Computed values

[hybrid DFT (HSE06)] 4H-silicon carbide, copper substituting for silicon (Cu_Si), 4H polytype, charge +1, spin 1, on the hexagonal site of Si, about C1 symmetry, nucleus: C with 4 Si at 1.88 to 1.89 Å, 2.98 Å from the atom with the most spin: ¹³C Fermi contact term a = 5.61 MHz, ¹³C anisotropic hyperfine parameter b (A∥ = a + 2b) = 2.35 MHz, ∫(ρ↑ − ρ↓) dV over the atom's Voronoi cell = 0.041 electrons, l = 0 projected spin population in the atom's PAW sphere = 0.002 electrons, integrated p spin density inside the atomic PAW sphere = 0.024 electrons
[HSE06 ΔSCF on r2SCAN+rVV10 geometries] bare Si(100), with buckled dimers (p(2×2)), surface Si atom (bonded to 3 Si, and to C of the adsorbate; 0.5 Å below the adsorbate-free surface's top heavy atom) beside reacted W(CO)6 (split into C5O5W (on Si) and CO (on Si)), coverage 0.85 per nm² (remark: its lab check passed, but had no case like this; other products may be lower): Si 2p3/2 BE (vs. E_vac of the adsorbate-free surface, one-point calibration to experiment) = 105.37 eV, Si 2p3/2 binding energy shift relative to the substrate peak = 1.07 eV
[transition-state theory on r2SCAN+rVV10] amorphous HfO2 with 6.7×10¹⁴ OH/cm², reaction OH* + Si(nBu)(OH)3 → C4H11O3Si* + H2O (Si(nBu)(OH)3 = butyltrihydroxysilane), A = 1.19 nm², P = 10 Pa (remark: this method missed its lab check on sticking probabilities; a lower path may exist; one patch of a glass that a learned potential made; with estimated vibrations): log10(r_net / s⁻¹) per site at 150 °C, competing reactions neglected = 4.3, log10(r_net / s⁻¹) per site at 250 °C, competing reactions neglected = 4.3, log10(r_net / s⁻¹) per site at 350 °C, competing reactions neglected = 4.3, log10(r_net / s⁻¹) per site at 450 °C, competing reactions neglected = 4.2
[hybrid DFT (HSE06)] near-interfacial H_i defect in a heterostructure of HfO2/SiO2 on Si0.75Ge0.25(001) epitaxially strained to Si, interface 4: Si0.75Ge0.25(001)/SiO2, lower Si0.75Ge0.25 face, 0.4 Å into Si0.75Ge0.25, coordination: 2 Si (q = +1), 1 Si (q = -1) (remark: one site in one model; a metastable level; this method missed its lab check; includes rebonding): vertical trap level above EV of Si0.75Ge0.25, charge state 0 → +1 = 0.04 eV, Franck-Condon relaxation energy in charge state +1 after the vertical transition from 0 = 0.68 eV, configuration coordinate displacement ΔQ for the +1/0 transition = 9.0 amu^½ Å
[DFT (r2SCAN)] Al (space group Fm-3m), N-S pair (interstitial N and S off-centre on a vacant Al site), 108-site supercell, 3.40 Å apart, sharing no host neighbours, N beside 4 Al, S beside 3 Al (remark: not checked against measurements; may include binding to the vacancy beside S): Eb (positive if bound) = -0.510 eV
[CCSD(T)//PBE0-D3(BJ)] gas-phase reaction Mo(NH2)6 → Mo(NH2)5 + NH2 (remark: not checked against measurements): ΔH_diss(298 K) of the bond = 160.5 kJ mol⁻¹
[ωB97M-V//ωB97X-D3(BJ)] gas-phase ion-pair formation e⁻ + HfBr(NMe2) → Hf(NMe2)⁺ + Br⁻ + e⁻ (remark: not checked against measurements; the spin-orbit correction may lower a closed shell slightly too much): reaction threshold energy from thermochemistry at 0 K = 7.12 eV
[rev-vdW-DF2] the reaction Ti(CH3CH(CH3)O)2* → Ti(CH3CH(CH3)O)(CH3C(CH3)O)* + H* on Si-terminated C54-TiSi2(111) (remark: this method missed its lab check; the barrier may be too low, as DFT didn't follow the whole path): Ea from the adsorbed reactant = 1.18 eV
[r2SCAN+rVV10] polar orthorhombic (Pca21) HfO2 with Ti on 6.25% of the cation sites, (111) thin film, in-plane biaxial strain +1%, one Hf30Ti2O64 quasirandom supercell, homogeneous ferroelectric switching along the polar/spacer layer-exchange path (remark: this method missed its lab check; real films switch at far lower fields): intrinsic coercive field from the maximum slope of the switching path, forward = 11.9 MV/cm, backward intrinsic coercive field (maximum-slope estimate from the switching path) = 12.0 MV/cm
[RPBE//rev-vdW-DF2] the reaction HCOOH* → COOH* + H* on Mo(110) precovered with 10.7 O per nm², 1.12 nm² cell (remark: the layer has a lower arrangement that the search missed; the barrier may be far too high, as the path may not begin at the reactant's lowest pose; counts from the reactant's rearranged layer; the top may be too high, as its layer is in a higher form than the reactant's; any barrier to entering the layer is left out): transition-state energy relative to the gas-phase reactant = 0.64 eV
[scalar-relativistic LDA] free pair of neutral silicon and lutetium atoms, ΔE = E_pair − ΣE_atom, lowest electronic state identified (remark: not checked against measurements): interatomic potential energy U(r) at r = 0.25 Å = 9371.0 eV, interatomic potential energy U(r) at r = 0.3 Å = 5928.5 eV, interatomic potential energy U(r) at r = 0.35 Å = 3942.9 eV, interatomic potential energy U(r) at r = 0.4 Å = 2734.3 eV, interatomic potential energy U(r) at r = 0.45 Å = 1949.4 eV, interatomic potential energy U(r) at r = 0.5 Å = 1410.1 eV
[r2SCAN+rVV10] gaseous isopropoxodimethylaluminium dimer ([AlMe2(OiPr)]2), Al atom (bonded to 2 O and 2 C; one of 2 alike), isolated molecule: bond length d(Al-O) = 1.85 Å, bond length d(Al-C) = 1.96 Å
[r2SCAN molecular dynamics] bare wurtzite ZnO(10-10), recoil ejection of O from the surface, T = 0 K, cell area A = 1.34 nm², E_recoil = 7.07 eV, outward and ⊥ surface, outermost O bound to 3 substrate Zn atoms, single trajectory: potential energy gain after 5.95 fs = 0.92 eV, potential energy gain after 12.71 fs = 2.99 eV, potential energy gain after 19.88 fs = 4.55 eV, potential energy gain after 30.82 fs = 5.16 eV, potential energy gain after 43.82 fs = 5.53 eV, potential energy gain after 61.75 fs = 5.78 eV
[ωB97M-V//ωB97X-D3(BJ)] AsH + F channel of gas-phase AsHF dissociation (remark: not checked against measurements): BDE(0 K) = 4.24 eV
[r2SCAN on HSE06 geometries] beta-silicon nitride, vacancy-vacancy pair (V_N–V_Si), charge 0, spin 1/2, on the N site with 3 Si at a mean 1.73 Å, about Cs symmetry, nucleus: Si with 4 N at 1.62 to 1.78 Å, 3.39 Å from the atom with the most spin, mean of 2 alike (remark: the isotropic part lacks core polarization): ²⁹Si isotropic hyperfine coupling constant = 4.89 MHz, A_dip(²⁹Si) (A∥ = A_iso + 2A_dip) = -0.36 MHz
[r2SCAN+rVV10] Si22C22O33H66 model of organosilicate glass (SiCOH) with a methyl-to-silicon ratio of 1, one NH3 molecule, in one cell's bottleneck (nearest atom of the empty glass 1.79 Å from its center), at the TS, where the tightest contact is H···H at 2.21 Å (remark: the glass is a bond-switching model; what the saddle joins is unconfirmed; the barrier is only a lower bound for its path; a lower path may be missing): net charge of the molecule from Bader analysis = 0.00 e, greatest distance between bonded atoms of the molecule = 1.020 Å, maximum atomic displacement of the glass = 1.43 Å, E_strain (glass) = 0.30 eV